Computed values

When the reaction Hf* + 4 F* + 4 SiBr4(g) → Hf vacancy + HfBr4(g) + 4 SiFBr3(g) at a top Hf atom (originally bonded to 5 F and 1 O) on amorphous HfO2 surface with an F coverage of 6.7 nm⁻² (1.19 nm² surface cell) is calculated with rev-vdW-DF2//r²SCAN+rVV10 (remark: r2SCAN+rVV10 missed its lab check on which materials etch; one patch of a glass that a learned potential made; the surface is metastable, as it has a lower form), the net reaction energy per atom removed is 2.36 eV. We ran rev-vdW-DF2//r²SCAN+rVV10 on the reaction Hf* + 4 F* + 2 H(Me2amd)(g) → Hf vacancy + HfF2(Me2amd)2(g) + 2 HF(g) (Me2amd = N,N'-dimethylacetamidinate) at a top Hf atom (originally bonded to already come out onto the surface, 6.3 Å from its site, and has 6 F) on fluorinated monoclinic HfO2(-111), with 18.3 F per nm² (in a rebuilt form of the surface, 1.31 nm² cell) (remark: r2SCAN+rVV10 missed its lab check on which materials etch; the surface has many rebuilt forms, and lower ones may exist; the surface is metastable, as it has a lower form) and found that its net reaction energy per atom removed is 2.96 eV. When the etch reaction ZrF4(s) + CH4(g) → ZrF3(CH3)(g) + HF(g) of bulk ZrF4 (space group C2/c) is calculated with HSE06-D3(BJ)//r²SCAN+rVV10 (remark: only r2SCAN+rVV10 has a lab check's verdict), the net reaction energy per atom removed is 4.55 eV. We ran r²SCAN+rVV10 on the reaction Al* + 3 F* + 3 SiI4(g) → Al vacancy + AlI3(g) + 3 SiFI3(g) at a top Al atom (originally bonded to 3 O and 3 F) on fluorinated α-Al2O3(0001) with 15.3 F/nm² (1.37 nm² surface cell) (remark: this method missed its lab check on which materials etch) and found that its net reaction energy per atom removed is 4.10 eV. When the reaction Al* + 3 F* + 3 HI(g) → Al vacancy + AlI3(g) + 3 HF(g) at a top Al atom (originally bonded to 4 F and 2 O) on a-AlOF (after surface restructuring, in a cell of 1.39 nm²) is calculated with RPBE//r²SCAN+rVV10 (remark: r2SCAN+rVV10 missed its lab check on which materials etch; one site of one small amorphous model), the net reaction energy per atom removed is 3.87 eV. We ran HSE06-D3(BJ)//r²SCAN+rVV10 on the etch reaction CuCl2(s) + 2 THF(g) → CuCl2(THF)2(g) of CuCl2 in its bulk form (space group C2/m) (remark: only r2SCAN+rVV10 has a lab check's verdict) and found that its net reaction energy per atom removed is 0.51 eV. When the reaction Al* + 3 F* + 3 Sn(acac)2(g) → Al(acac)3(g) + 3 SnF(acac)(g) at the added Al atom (originally bonded to 5 F) on (01-12) face of α-AlF3 after addition of one AlF3 formula unit (1.92 nm² surface cell) is calculated with HSE06-D3(BJ)//r²SCAN+rVV10 (remark: r2SCAN+rVV10 missed its lab check on which materials etch), the net reaction energy per atom removed is 1.33 eV. We ran rev-vdW-DF2//r²SCAN+rVV10 on the etch reaction ZrF4(s) + 3 CH4(g) → ZrF(CH3)3(g) + 3 HF(g) of ZrF4 in its bulk form (space group C2/c) (remark: only r2SCAN+rVV10 has a lab check's verdict) and found that its net reaction energy per atom removed is 9.18 eV. When the etch reaction ScF3(s) + 2 pyridine(g) → ScF3(py)2(g) (py = pyridine) of bulk ScF3 (space group Pm-3m) is calculated with r²SCAN+rVV10, the net reaction energy per atom removed is 1.04 eV. We ran rev-vdW-DF2//r²SCAN+rVV10 on the reaction Ga* + 3 F* + 2 CH3OH(g) → Ga vacancy + GaF(OCH3)2(g) + 2 HF(g) at a top Ga atom (originally bonded to 3 F and 2 O) on fluorinated beta-Ga2O3(010), 11.6 F/nm² (1.37 nm² surface cell) (remark: r2SCAN+rVV10 missed its lab check on which materials etch; the surface is metastable, as it has a lower form) and found that its net reaction energy per atom removed is 4.40 eV. When the etch reaction HfF4(s) + HI(g) → HfF3I(g) + HF(g) of HfF4 in its bulk form (space group C2/c) is calculated with rev-vdW-DF2//r²SCAN+rVV10 (remark: only r2SCAN+rVV10 has a lab check's verdict), the net reaction energy per atom removed is 2.34 eV. When the reaction Zn* + 2 F* + HCOOH(g) → Zn vacancy + ZnF(HCOO)(g) + HF(g) at a top Zn atom (originally bonded to 5 F) on (110) facet of ZnF2 (1.65 nm² surface cell) is calculated with r²SCAN+rVV10 (remark: this method missed its lab check on which materials etch), the net reaction energy per atom removed is 3.85 eV. We ran r²SCAN+rVV10 on the etch reaction ZnO(s) + 2 HCl(g) + 2 PEt3(g) → ZnCl2(PEt3)2(g) + H2O(g) of ZnO in its bulk form (space group P63mc) and found that its net reaction energy per atom removed is -2.36 eV. When the reaction In* + 3 F* + 2 CH3OH(g) → In vacancy + InF(OCH3)2(g) + 2 HF(g) at a top In atom (originally bonded to 6 F) on (01-12) facet of InF3 (1.17 nm² surface cell) is calculated with rev-vdW-DF2//r²SCAN+rVV10 (remark: r2SCAN+rVV10 missed its lab check on which materials etch), the net reaction energy per atom removed is 4.82 eV. We ran rev-vdW-DF2//r²SCAN+rVV10 on the etch reaction MgF2(s) + 2 PMe3(g) → MgF2(PMe3)2(g) of MgF2 in its bulk form (space group P42/mnm) (remark: only r2SCAN+rVV10 has a lab check's verdict) and found that its net reaction energy per atom removed is 2.09 eV. When the reaction Ga* + 3 F* + 3 Al(CH3)3(g) → Ga vacancy + Ga(CH3)3(g) + 3 AlF(CH3)2(g) at a top Ga atom (originally bonded to 5 F) on GaF3(01-12) (5-fold-coordinated site) (2.01 nm² surface cell) is calculated with HSE06-D3(BJ)//r²SCAN+rVV10 (remark: r2SCAN+rVV10 missed its lab check on which materials etch), the net reaction energy per atom removed is 0.81 eV. We ran ωB97M-V//r²SCAN+rVV10 on the etch reaction LaF3(s) + H2O(g) → LaF2(OH)(g) + HF(g) of LaF3 in its bulk form (space group P-3c1) (remark: only r2SCAN+rVV10 has a lab check's verdict) and found that its net reaction energy per atom removed is 5.41 eV.